DFT results

RuCu4 (space group #166)
functional: PBEsol
bulk elastic modulus: 196 GPa